Simulation summary

r2SCAN meta-GGA gives YLaCN₂O₂ (space group P3m1) (remark: doubtful) a harmonic mean of the directional hole effective masses of 2.116 m_e.
vdW-DF-cx gives RbHg2GaTe4 (space group I222) (remark: doubtful) a harmonic mean of the directional hole effective masses of 1.104 m_e.
DFT (PBEsol) predicts that HfZn₂GeO₆ (space group R3) (remark: doubtful) has a harmonic mean of the directional hole effective masses of 3.637 m_e.
DFT (PBEsol) gives NaLaHf2O6 (space group P4/mmm) (remark: doubtful) a harmonic mean of the directional hole effective masses of 1.591 m_e.
r2SCAN+D3(BJ) predicts that W₃S₂Se₄ (space group P3m1) (uniaxially strained by +1.5% along [112̄0], zero transverse strain) has a harmonic mean of the directional hole effective masses of 0.822 m_e, a strain energy per atom of 2.831 meV per atom and a uniaxial stress (+ tensile, − compressive) of 3.042 GPa.
HSE06 hybrid DFT gives In₂CaGeO₆ (space group R3̄) (remark: doubtful) a harmonic mean of the directional hole effective masses of 1.746 m_e.
r2SCAN meta-GGA predicts that CdScCsF₆ (space group P312) (remark: doubtful) has a harmonic mean of the directional hole effective masses of 7.000 m_e.
DFT (PBEsol) gives Pb3ZrTiSnO9 (space group Cm) (-1.5% biaxial strain in the (010) plane, other dimensions held) a harmonic mean of the directional hole effective masses of 0.633 m_e, a strain energy per atom of 6.022 meV per atom and a direction-averaged in-plane stress σip (positive for tension) of -4.484 GPa.
rVV10 gives C₆H₆N₂O₂Te (space group P1̄) a harmonic mean of the directional hole effective masses of 2.165 m_e.
DFT-LDA gives Li2SrGeSe4 (space group I-42m) (at 2 GPa) a harmonic mean of the directional hole effective masses of 0.521 m_e.
HSE06+D3 predicts that C5N4 (space group R3c) (remark: doubtful) has a harmonic mean of the directional hole effective masses of 3.662 m_e.
r2SCAN meta-GGA predicts that ZnPb₃S₂Se₂ (space group R3m) has a harmonic mean of the directional hole effective masses of 0.617 m_e.
rVV10 gives C₃H₃BrN₂S₃ (space group P2₁/m) (-1.5% (001) biaxial strain, out-of-plane dimension fixed) a harmonic mean of the directional hole effective masses of 2.236 m_e, a strain energy per atom of 0.885 meV per atom and a direction-averaged in-plane stress σip (positive for tension) of -0.644 GPa.
rev-vdW-DF2 gives CaPbTl2Se2Br2 (space group R3m) a harmonic mean of the directional hole effective masses of 0.379 m_e.
vdW-DF-C09 gives ZnCaSSe (space group P6₃mc) a harmonic mean of the directional hole effective masses of 0.469 m_e.
TASK predicts that krypton (Kr) (space group P6₃/mmc) (uniaxial [11̄00] strain of +2%) (remark: doubtful) has a harmonic mean of the directional hole effective masses of 4.018 m_e.
DFT (PBEsol) gives lead carbonate (PbCO₃) (space group Pmmn) (remark: doubtful) a harmonic mean of the directional hole effective masses of 2.700 m_e.
DFT-LDA gives Pb₃MgSe₄ (space group P4̄3m) a harmonic mean of the directional hole effective masses of 0.492 m_e.
BLYP+D3(BJ) predicts that AgAu3Al4O8 (space group R-3m) has a harmonic mean of the directional hole effective masses of 0.484 m_e, a modulus of rigidity (Hill average) of 57.72 GPa, a Young's modulus E in the Hill approximation of 155.1 GPa, a second-order elastic constant C11 of 302.5 GPa and a second-order elastic constant C12 of 82.44 GPa.
r2SCAN meta-GGA predicts that high-pressure clinoenstatite (magnesium metasilicate) ([001]–[010] shear strain: +1.8%) (remark: doubtful) has a harmonic mean of the directional hole effective masses of 2.629 m_e.
HSE06 hybrid DFT predicts that ordered Zr₀.₇₅Ti₀.₂₅O₂ (space group P4̄3m) (remark: doubtful) has a harmonic mean of the directional hole effective masses of 2.300 m_e.
r2SCAN meta-GGA predicts that AgGaKFrCl₆ (space group F4̄3m) (remark: doubtful) has a harmonic mean of the directional hole effective masses of 0.725 m_e.
rVV10 predicts that C24H16F4I2N2 (space group P-1) (+1.2% uniaxial strain along [010]) (remark: doubtful) has a harmonic mean of the directional hole effective masses of 3.345 m_e.
HSE06 hybrid DFT predicts that ordered SrZr₀.₅Hf₀.₅O₃ (space group Fm3̄m) (remark: doubtful) has a harmonic mean of the directional hole effective masses of 1.228 m_e.